Computed values

According to r2SCAN+rVV10, orthorhombic GdZnInSe3 (space group Cmcm) has a net magnetic moment μ of 0.00 Bohr magnetons per atom. At the DFT-r2SCAN level, orthorhombic Zr2Rh (space group Cmcm) shows a net magnetic moment μ of 0.05 Bohr magnetons per atom. According to DFT-r2SCAN, LaGdTl6 (space group P4/mmm) has a net magnetic moment μ of 0.00 Bohr magnetons per atom. At the DFT-r2SCAN level, MgPt3(SO4)6 (space group R3) shows a net magnetic moment μ of 0.06 Bohr magnetons per atom. At the DFT-r2SCAN level, Ba5Ga2 (space group Ibam) shows a net magnetic moment μ of 0.00 Bohr magnetons per atom. At the DFT-r2SCAN level, rhombohedral Fe6Pd12Zn (space group R-3) shows a net magnetic moment μ of 1.21 Bohr magnetons per atom. According to DFT-r2SCAN, tetragonal Hf3Cu5 (space group P4/mmm) has a net magnetic moment μ of 0.00 Bohr magnetons per atom. According to r2SCAN+U, rhombohedral LiIn2PuI6 (space group R3) has a net magnetic moment μ of 0.50 Bohr magnetons per atom. At the DFT-r2SCAN level, monoclinic Ba5Mg (space group C2/m) shows a net magnetic moment μ of 0.00 Bohr magnetons per atom. At the r2SCAN+U level, monoclinic V3O5F (space group C2/m) shows a net magnetic moment μ of 0.44 Bohr magnetons per atom. At the r2SCAN+U level, triclinic BaCuZn2F8 (space group P-1) shows a net magnetic moment μ of 0.08 Bohr magnetons per atom. At the DFT-r2SCAN level, Ba4Al5 (space group P63/mmc) shows a net magnetic moment μ of 0.09 Bohr magnetons per atom.